Within PET-OMat-S (machine-learned potential), the (11-20) surface plane of PdTeSe [P3m1] (9.8 Å film) is found to have an E_surf of 0.56 J/m^2.
The (001) surface plane of GaCl2 [Pnna] (9.5 Å film) was studied in GGA-PBE (remark: doubtful: it includes the strain energy of another functional's geometry), where its E_surf equals 0.02 J/m^2.
The (100) surface plane of RuCuAl4 [I422] (12.0 Å film) was studied in GGA-PBE, where its E_surf equals 1.58 J/m^2.
Within SevenNet-0 (machine-learned potential), the (11-20) surface of FeCoNi [P3m1] (6.1 Å film) is found to have an E_surf of 1.97 J/m^2.